{"compound": "monoclinic InTa3O9", "space_group": "P21/m, no. 11", "method": "a search for surface states (r²SCAN)", "calculated reach of empty surface states into the gap [eV]": 0.00, "calculated reach of filled surface states into the gap [eV]": 0.66, "calculated part of the gap that surface states fill [eV]": 0.66}
{"compound": "triclinic Y8GaAl7O24", "space_group": "P-1, no. 2", "method": "DFT (r2SCAN)", "bulk modulus [GPa]": 209}